First-principles data

compound & case & functional & remark & anisotropic ¹⁸⁷Re hyperfine constant b (A∥ = a + 2b) [MHz] \\
\hline
GaN (gallium nitride) & Ga-site Re, charge +3, spin 1/2, about Cs symmetry, nucleus: Re with 4 N at 1.86 to 1.88 Å, part of the defect and with the most spin & PBEsol on HSE06 geometries & transition-metal guests' couplings missed their lab check; the orbital term is left out, and may be large & -187 \\